First-principles data

## gas-phase dissociation LaCl2(OMe) → LaCl2 + OCH3
B2GP-PLYP-D3(BJ)//ωB97X-D3(BJ) results
remark: not checked against measurements
energy required to break the bond at T = 0 K: 4.95 eV

## wurtzite GaN in P63mc, H in an interstitial position neighboring H in an interstitial position (H_i–H_i), charge 0, atom: Ga with 4 N at 1.93 to 1.99 Å, 1.9 Å from the defect
PBEsol ΔSCF on r²SCAN geometries results
remark: such values missed their lab check, which had only other elements
Ga 2p XPS chemical shift relative to the defect-free host: 0.06 eV